DFT results

Cs2Fe4Sb3P in Amm2 | AM05 (remark: doubtful: it includes the strain energy of another functional's geometry) | mixing energy relative to CsFe2P2 and CsFe2Sb2 in the I4/mmm structure 41.53 meV/atom
orthorhombic CsFe2SbP in Cmcm, No. 63 | AM05 (remark: doubtful: it includes the strain energy of another functional's geometry) | mixing energy relative to CsFe2P2 and CsFe2Sb2 in the I4/mmm structure 58.87 meV/atom
orthorhombic ordered CsFe2Sb0.5P1.5 in Amm2, No. 38 | TM (remark: doubtful: it includes the strain energy of another functional's geometry) | mixing energy relative to CsFe2P2 and CsFe2Sb2 in the I4/mmm structure 59.26 meV/atom